DFT results

orthorhombic V$_5$Pd (Cmmm, orthorhombic), -2.25% [001] uniaxial strain, lateral dimensions fixed by PBEsol => lowest zone-centre optic mode frequency (negative when imaginary) 140.5 cm^-1
tetragonal Hf$_2$Ge (I4/mcm, tetragonal) by r²SCAN => lowest zone-centre optic mode frequency (negative when imaginary) 93.26 cm^-1
cubic MnFe$_2$Sn (Fm$\bar{3}$m, cubic) by HSE06 (remark: not the ground state; doubtful) => lowest zone-centre optic mode frequency (negative when imaginary) -304.3 cm^-1
tetragonal CuTlTe$_2$ (I$\bar{4}$2d, tetragonal), ε$_{biax}$ = -1% in the (001) plane by r²SCAN => lowest zone-centre optic mode frequency (negative when imaginary) 37.47 cm^-1